DFT results

Compound  Space group  Functional  Remark  ΔE$_{f}$ [eV per atom]
MgCa$_{4}$  I4/m, no. 87  TM  -  0.0
ordered Zr$_{0.5}$Ti$_{0.5}$MoS$_{4}$  Cm, no. 8  r2SCAN+D3(BJ)  -  -1.2
WTiNbSi$_{6}$  P2, no. 3  SCAN  doubtful: it includes the strain energy of another functional's geometry  -0.4
ordered InP$_{0.25}$Sb$_{0.75}$  P3m1, no. 156  HSE06  -  -0.2
W$_{3}$Te$_{4}$  P6$_{3}$/m, no. 176  HSE06  -  0.2
Cd$_{2}$TaTi  P4/mmm, no. 123  PBEsol  -  0.1
CoSnGe  F$\bar{4}$3m, no. 216  LDA  -  -0.2
BaLa2Ag  P4mm  PBEsol  -  -0.1
AuAlSr$_{2}$  Amm2, no. 38  PBEsol  -  -0.5
Cu$_{3}$Ti$_{2}$Ca  P4/mmm, no. 123  r2SCAN  doubtful  0.0
magnesium boron nitride  P4/mmm, no. 123  PET-OMat-S (machine-learned potential)  -  -0.9
Ga$_{4}$InAlP$_{4}$Sb$_{2}$  C2, no. 5  LDA  doubtful: it includes the strain energy of another functional's geometry  -0.2
Sr2Sb2O7  Imma  HSE06  -  -2.2
NbZr3C4  Pmmm  vdW-DF2  -  -0.9
NiYSb  P6$_{3}$/mmc, no. 194  PBEsol  -  -0.9
Ni$_{5}$Mg  Cmmm, no. 65  r2SCAN  -  0.0